Simulation summary

Task: estimate the hybrid DFT (HSE06) result for CsHTe (space group P21/m).
Answer: hole eff. mass (directional harmonic avg.) 0.850 m_e

Task: estimate the hybrid DFT (HSE06) result for SrCaIr2O6 (space group C2/m) (2 + 2 superlattice).
Answer: computed bandgap energy 0.00 eV